Computed values

* Nb located at the coincidence interface formed by Ru(0001) and the Al-terminated α-Al₂O₃(0001) surface, minimum-energy site, areal solute density 1/0.76 nm⁻², commensurate 3:1 surface cells, θ = 30°, ε(Al₂O₃) = -1.6%, -1.6%: r²SCAN (remark: an idealized interface, with no sites tried inside the Al2O3) r_min(Nb–Ru) measured from the solute 2.63 Å, Q_Bader(Nb solute) 1.37 e, V_Vor(Nb solute) 14.0 Å3